According to GGA-PBEsol, NaSbSe2 in C2/m has a highest zone-centre vibration of the computed cell of 191.1 cm⁻¹.